AsPO4 (space group Pnma) by r²SCAN+rVV10 shifted to the HSE06 gap => static refractive index n(0) 1.79, electronic part of the relative permittivity (εel) 3.22, refractive index n (λ = 589 nm) 1.82, zero-frequency electronic birefringence Δn(0) 0.053, refractive-index anisotropy at 589 nm 0.059, Abbe's number 47